Computed values

SevenNet-0 (machine-learned potential) run on CCrNZr (space group #160), (0001) plane strained biaxially by -0.5% (remark: not the ground state) finished: energy relative to the unstrained structure = 0.653 meV atom⁻¹, average in-plane normal stress (+ tensile, − compressive) = -1.932 GPa
DFT (LDA) run on Ag2Cu3NiSn2 (space group #6) finished: unit-cell parameter a = 4.720 Å, lattice parameter b = 4.328 Å, c-axis lattice parameter = 5.685 Å, crystallographic density D_x = 10.05 g/cc, mean nearest-neighbour distance = 2.616 Å, lattice angle β of the conventional cell = 90.22 degrees
DFT-PBE run on C2Si2SnTi (space group #156), pressure: 8 GPa finished: magnetization M = 0.04 μB/atom
PBE+D3(BJ) run on AlBNP (space group #187), uniaxial strain ε = -3% along [11-20] finished: energy relative to the unstrained structure = 15.89 meV atom⁻¹, tension-positive uniaxial stress = -12.14 GPa
DFT-PBE run on Al7In (space group #123) finished: calculated band gap E_g = 0.00 eV
DFT-PBE run on NaYC2O6 (space group C2) (remark: doubtful) finished: harmonic mean of the directional hole effective masses = 3.711 mₑ
DFT-PBE run on Li2O6SbTa (space group #83) finished: average volume per atom = 11.6 Å³ per atom
DFT-PBEsol run on Pb3ZrHf2O9 (space group P4/mmm) finished: crystallographic density D_x = 9.563 g/cc, mean nearest-neighbour distance = 2.232 Å, unit-cell parameter a = 4.126 Å, c-axis lattice parameter = 12.38 Å, ⟨d_NN⟩ (Pb site, 12-fold coordination) = 2.918 Å
DFT-r2SCAN run on Si7Sn (space group #156) finished: average volume per atom = 21.7 Å³ per atom
DFT-PBEsol run on Fe2SSe, free-standing 2D crystal, uniaxially strained by -1.5% along a shortest lattice vector (remark: doubtful) finished: shortest Fe nearest-neighbour distance = 2.140 Å
PET-OMAD-S (machine-learned potential) run on C2TiZr (space group #59) (remark: doubtful: it relaxed to a cell whose proportions differ from the given one's by over 8%) finished: E_form = -0.79 eV per atom
DFT-PBE run on HfN2Zr (space group #129), (001) plane strained biaxially by +2% (remark: doubtful) finished: energy relative to the unstrained structure = 16.39 meV atom⁻¹